Simulation summary

Crystal; Symmetry; System; Theory; Result
RbPF6 (rubidium hexafluorophosphate); R-3, rhombohedral; -; r2SCAN+rVV10; "density 3.54 g/cm^3; energy above the convex hull of competing phases -224 meV/atom; E_coh 4.29 eV/atom"
CrPtSb; P213; no spin; r²SCAN; bulk modulus B 150 GPa
NdSiTe3; R-3; -; GGA-PBE; "density 4.79 g/cm^3; energy above the convex hull of competing phases 41 meV/atom"
NaFePt2O6; P21/m, monoclinic; -; the learned potential PET-OMATPES, at its own relaxed structure and not DFT's; "equilibrium volume predicted by a machine-learned interatomic potential 13.12 Å3/atom; ML-potential energy of formation for structures optimised with the same potential -0.987 eV/atom; energy relative to competing phases from a machine-learning potential at its own optimized geometries 76 meV/atom"
NaInSn; P3112, trigonal; -; r²SCAN; computed VBM–CBM gap 0.00 eV
ScAlSi; Cmmm, orthorhombic; -; r²SCAN; net spin moment 0.00 μB per atom
BaAgSb; P63/mmc; -; r²SCAN; bulk modulus B 43 GPa
Y2PtSi3; Fmmm, orthorhombic; -; r²SCAN; "density 6.49 g/cm^3; energy above the convex hull of competing phases -95 meV/atom; E_coh 5.75 eV/atom; total density of states (TDOS) at EF 0.43 per eV per atom"
Cs2MnBr5; P4/mmm, tetragonal; -; r2SCAN+U+rVV10; cell volume per atom 37.1 Å3/atom
NdRu3Si2; P6/mmm, hexagonal; -; r²SCAN; "density 8.51 g/cm^3; energy above the convex hull of competing phases 114 meV/atom; total density of states (TDOS) at EF 0.69 per eV per atom"
ordered ThTe0.5Se2.5; Pm, monoclinic; -; r2SCAN+rVV10; net spin moment 0.00 μB per atom
BiHf2O3F5; Cm; -; HSE; "computed minimum direct band gap 4.62 eV; density 9.08 g/cm^3; energy above the convex hull of competing phases 156 meV/atom"
Zr6RePd2; P-62m, hexagonal; -; GGA-PBEsol; computed VBM–CBM gap 0.00 eV
MnMoO4 (manganese molybdate); I41/a, tetragonal; -; r2SCAN+U+rVV10; donor d-state share of the VB top or acceptor d-state share of the CB bottom (whichever is smaller) 42 %
ScCo3B2; P6/mmm, hexagonal; double counting: fixed, kelvin: 600; PBEsol+DMFT at 600 K with a fixed double counting, paramagnetic; "paramagnetic DMFT band gap 0.0 eV; mass renormalisation factor within DMFT 1.3; DMFT electronic specific heat coefficient per formula unit 8.8 mJ/(mol K²); max. long-lived local moment mz (DMFT, PM phase) 0.1 Bohr magnetons; largest DMFT instantaneous local moment m_inst along the spin quantisation axis 1.41 Bohr magnetons"
Ce2MgSn4Bi; I4/mmm, tetragonal; -; r²SCAN; "maximum local magnetic moment 0.96 Bohr magnetons; magnetisation μ0M 0.00 T; absolute DOS spin polarization at EF 0.0 %; energy gain of the FM state over the most stable alternative spin configuration -4.9 meV per magnetic atom"